V_O near the a-SiO2/a-InGaZnO4 interface, model 2 (2.3 Å into the amorphous InGaZnO4 from interface 1, at a site bonded to 1 Ga + 1 In + 1 Zn) was studied in HISS (remark: one site in one model; a metastable level in HSE06; includes a wider rearrangement of the stack; the same calculation in HSE06 missed its lab check), where its (+1/0) charge transition level above the VBM of amorphous InGaZnO4 equals 2.35 eV.
near-interfacial V_O defect with one N atom added, a-Al2O3 on a-InGaZnO4 (2.4 Å into the amorphous InGaZnO4 from interface 1) was studied in HISS (remark: one site in one model; includes a wider rearrangement of the stack; the same calculation in HSE06 missed its lab check), where its (+1/-1) charge transition level above the VBM of amorphous InGaZnO4 equals 2.45 eV.